Computed values

Formula; Space group; Case; Method; Remark; Result
reactant complex of the gas-phase protolysis Co(tmeda)Cl2 + CH3CH(CH3)OH → Co(CH3CH(CH3)O)(tmeda)Cl + HCl; -; "quartet; tmeda: tetramethylethylenediamine"; ωB97M-V//ωB97X-D3(BJ); not checked against measurements; H(298 K) − ΣH(free reactants, 298 K) -56.1 kJ/mol
bare RuAl(110); -; ordered monolayer of the carboxylic acid C12H24O3 (R-COOH → RCOO* + ½ H2, R = 11-hydroxyundecyl), 3.99 molecules per nm², 1 per cell; r²SCAN+rVV10 on rev-vdW-DF2 geometries; "not checked against measurements; r2SCAN+rVV10's magnetism here may be an artefact"; "energy of reaction per attached molecule starting from the unfunctionalised substrate and the gas (negative if downhill) -2.30 eV; Φ_bare 4.81 eV"
CaF2(111); -; reaction Ca(py)* + 2 F* → Ca vacancy + CaF2(py)(g) (py = pyridine) at a top Ca atom (originally bonded to 7 F), 1.52 nm² cell; r²SCAN+rVV10; not checked against measurements; desorption energy (E_des) of the etch product 6.15 eV
non-crystalline In-Zn oxide of metal composition In:Zn = 1:5; -; "O atom (of a hydroxyl; neighbours Zn at 2.01 Å (which has 4 O), Zn at 2.14 Å (4 O), In at 2.49 Å (6 O); H at 0.976 Å; 0.98 Å from the defect) at interstitial H (charge +1; as a hydroxyl; nearest metals Zn at 2.4 Å, Zn at 2.4 Å, Zn at 2.6 Å, Zn at 2.6 Å and In at 2.7 Å)"; HSE06 on r²SCAN geometries; "such values missed their lab check; a learned potential made the glass"; "¹⁷O quadrupole coupling constant (C_Q) -5.52 MHz; asymmetry η_Q of the quadrupole coupling tensor 0.02"
cubic nickel monoaluminide; Pm-3m; V_Al–I complex, I next to 8 Ni and 6 Al, including the vacancy's formation, I taken from I2 gas, removed Al referred to the pure element; r2SCAN; not checked against measurements; "dissolution energy neglecting zero-point vibrations 5.30 eV; dissolution energy including zero-point vibrational energy 5.31 eV"
MgO; Fm-3m; Ti on Mg's site, net spin 1 μB at charge +1 and 2 μB at charge 0; DD-r²SCAN; such values missed their lab check; "vertical luminescence energy for conduction-band electron capture, initial defect charge +1 1.33 eV; vertical optical ionization energy, electron to the conduction band, initial charge state 0 4.11 eV; vertical emission energy for radiative hole capture at charge state 0 4.51 eV; vertical photoionisation energy for hole release from charge state +1 7.29 eV"
quartz-type germanium oxide; -; Al_Ge-Si_Ge associate, charge -1, C1 symmetry, local vibrational mode: the 11th highest of 11, in a phonon gap; r2SCAN; "its lab check passed, but had no case like this; may lie within the host's longitudinal optical band"; harmonic vibrational frequency shift on substituting ³⁰Si for the defect's ²⁸Si -0.4 cm-1
pristine W(110); -; "Cl atom (in Cl3W; bonded to W, and to W of the surface; one of 2 alike) of the adsorbed product of the step WCl4* → WCl3* + Cl* (earlier: WCl5 dissociates at its bond to Cl), coverage 0.88 per nm²"; RPBE ΔSCF on r²SCAN+rVV10 geometries; "not checked against measurements; the product may have lower forms"; ΔBE(Cl 2p3/2) vs. Cl bonded to H in HCl(g) (adsorbate-free surface work function Φ added) -4.02 eV